crystal; symmetry; method; average distance from Ba to its 14 nearest neighbors [Å]; average distance from Sr to its 14 nearest neighbors [Å]
BaSr2Ca3Mg6; C2/m; DFT (PBEsol); 3.756; 3.739